DFT results

At the GLLB-SC level, InAlP2 (space group P-4m2) (-3% uniaxial strain parallel to [001]) shows a directionally averaged hole effective mass (harmonic mean) of 0.306 m_0.
According to DFT-PBEsol, Mg6ZnO7 (space group R-3m) has a directionally averaged hole effective mass (harmonic mean) of 1.601 m_0.
At the DFT (LDA) level, Ga2AlN3 (space group P3m1) (+1.2% uniaxial strain parallel to [11-20]) shows a directionally averaged hole effective mass (harmonic mean) of 0.639 m_0, a strain energy of 1.501 meV/atom and a stress along the uniaxial loading direction (positive for tension) of 3.673 GPa.
At the DFT-PBEsol level, K2AuScCl6 (space group Fm-3m) shows a directionally averaged hole effective mass (harmonic mean) of 0.731 m_0.
At the DFT-PBEsol level, high quartz (SiO2) (remark: doubtful) shows a directionally averaged hole effective mass (harmonic mean) of 2.839 m_0.
According to GFN1-xTB (tight binding), HfSi6C7 (space group R3m) (remark: doubtful) has a directionally averaged hole effective mass (harmonic mean) of 1.878 m_0.
In the lab, unstrained Se (trigonal, P3121) shows a hole mass of 1.4 m_e (density-of-states). According to r2SCAN+D3(BJ), t-Se (under biaxial strain of +3% in the (0001) plane) has a directionally averaged hole effective mass (harmonic mean) of 0.452 m_0, a strain energy of 2.724 meV/atom and a mean in-plane normal stress in the tension-positive convention of 0.507 GPa.
According to DFT-PBEsol, InGaScAlSe6 (space group R3) has a directionally averaged hole effective mass (harmonic mean) of 0.726 m_0.
According to DFT-PBEsol, Na2SrSnO4 (space group P-6m2) has a directionally averaged hole effective mass (harmonic mean) of 2.846 m_0.
At the DFT-PBE level, SnGe3Si2N8 (space group Pm) (+4.5% shear strain between [010] and [001]) shows a directionally averaged hole effective mass (harmonic mean) of 1.456 m_0, a strain energy of 4.342 meV/atom and a shear component of the stress tensor of 2.384 GPa.
At the DFT-PBE level, BaSrMg4Bi4 (space group P-3m1) (+1.2% uniaxial strain parallel to [1-100]) shows a directionally averaged hole effective mass (harmonic mean) of 0.079 m_0, a strain energy of 0.760 meV/atom and a stress along the uniaxial loading direction (positive for tension) of 0.611 GPa.
At the PBE+D3(BJ) level, MgB2I8 (space group P-3m1) (remark: doubtful) shows a directionally averaged hole effective mass (harmonic mean) of 1.271 m_0.